Calculated properties

## intermetallic La3MgNi8 [R3m]
r²SCAN results
states at the Fermi level per eV per atom of its element (La 5d): 0.29
states at the Fermi level per eV per atom of its element (La 4f): 0.040
states at the Fermi level per eV per atom of its element (Ni 3d): 0.45

## Cr3NiSb4 [P-3m1]
r²SCAN results
states at the Fermi level per eV per atom of its element (Cr 3d): 0.26
states at the Fermi level per eV per atom of its element (Ni 3d): 0.23
states at the Fermi level per eV per atom of its element (Sb 5s): 0.031
states at the Fermi level per eV per atom of its element (Sb 5p): 0.19

## intermetallic Hf6NiRh5 [Immm]
r²SCAN results
states at the Fermi level per eV per atom of its element (Hf 5d): 0.64
states at the Fermi level per eV per atom of its element (Ni 3d): 0.40
states at the Fermi level per eV per atom of its element (Rh 4d): 0.43

## intermetallic V2ZnGa [P4/mmm]
r²SCAN results
states at the Fermi level per eV per atom of its element (V 3d): 0.48
states at the Fermi level per eV per atom of its element (Zn 3d): 0.011
states at the Fermi level per eV per atom of its element (Ga 4s): 0.022
states at the Fermi level per eV per atom of its element (Ga 4p): 0.21